{"compound": "monoclinic La2MgO6Ti (010)", "space_group": "P2_1/c", "system": "5.6 Å film", "method": "PBE", "remark": "doubtful: it includes the strain energy of another functional's geometry", "surface energy [J/m2]": 1.01}
{"compound": "orthorhombic Si4TaW (010)", "space_group": "Cmmm", "system": "8.0 Å film", "method": "SevenNet-0 (machine-learned potential)", "surface energy [J/m2]": 1.24}